Calculated properties

Within r2SCAN ΔSCF, a Zn atom (neighbours O at 1.93, 2.11, 2.14 and 2.48 Å; H at 1.64 Å; nearest metal Ga at 2.82 Å; 1.64 Å from the defect) at an O vacancy holding two H (charge 0; as two H on metals; the missing O was bonded to 3 In and 1 Zn; nearest metals Zn at 2.3 Å, In at 2.3 Å, In at 2.4 Å, In at 2.5 Å and In at 3.0 Å) in amorphous indium gallium zinc oxide with an atomic ratio of In:Ga:Zn = 1:3:6 (remark: not checked against measurements; a learned potential made the glass) is found to have a core-electron binding energy shift ΔCEBE of Zn 2p from the Zn mean in the defect-free film of 0.33 eV.